Simulation summary

r2SCAN+rVV10 gives ferroelectric orthorhombic (Pca2_1) Hf0.5Zr0.5O2(001) sandwiched between RuAl(110) electrodes under short-circuit conditions (8 cation planes thick, ordered alloy, CsCl-type RuAl strained to fit the film, abrupt single-domain model, polarization counted from cubic fluorite, with 1/2 H added for each outermost cation at its top interface, polarized toward the top interface, planes counted from the interface that the polarization points away from) (remark: not checked against measurements) an out-of-plane polar off-centering of cations relative to anions in cation plane 2 of 0.29 Å, an out-of-plane polar off-centering of cations relative to anions in cation plane 3 of 0.30 Å, an out-of-plane polar off-centering of cations relative to anions in cation plane 4 of 0.30 Å, an out-of-plane polar off-centering of cations relative to anions in cation plane 5 of 0.30 Å, an out-of-plane polar off-centering of cations relative to anions in cation plane 6 of 0.31 Å and an out-of-plane polar off-centering of cations relative to anions in cation plane 7 of 0.31 Å.